DFT results

## diamond cubic Si (Fd-3m), interstitial Hf, charge +2, spin 1, about C3v symmetry, nucleus: Si with 4 Si at 2.33 to 2.36 Å, 4.85 Å from the atom with the most spin, mean of 3 alike
r²SCAN on HSE06 geometries results
remark: the ground state is unsure
net unpaired spin inside the atomic Voronoi polyhedron: 0.011 electrons